First-principles data

## rhombohedral Sc3Ni2 intermetallic (space group R-3, rhombohedral), (10-11) surface plane, spin-restricted
r2SCAN results
surface energy γ: 1.3 J/m^2

## tetragonal Ni5S2Si (space group I4/mmm, tetragonal), neutral v_S
r2SCAN results
vacancy-induced Δμ_tot: 1.07 μ_B

## Sr16V7MoO32 (space group C2/m)
HSEsol results
mass per unit volume: 5.44 g cm⁻³
signed distance to the hull of all other phases (positive above): 4 meV/atom

## BaMg4Si3 (space group P4/mmm)
PBEsol results
formation energy from the elements: -0.3 eV atom⁻¹

## gallium mononitride (GaN), B_i
r2SCAN results
remark: with the framework broken
binding energy E_b of one inserted B atom: -5.63 eV

## orthorhombic LaMnGe2 (lanthanum manganese germanide) (space group Cmcm, orthorhombic)
r2SCAN results
mass per unit volume: 6.63 g cm⁻³
signed distance to the hull of all other phases (positive above): 14 meV/atom
E_coh: 4.41 eV atom⁻¹
N(E_F): 0.37 per eV per atom

## monoclinic aluminium orthophosphate (AlPO4) (space group P2_1, monoclinic), (10-1) surface plane
DD-RSH-CAM, as a correction to r2SCAN results
EA (DD-RSH-CAM): 0.88 eV
ionisation energy of the most stable surface (DD-RSH-CAM): 11.99 eV

## tetragonal GeSi7Zr16 (space group I422, tetragonal)
r2SCAN results
calculated VBM–CBM gap: 0.0 eV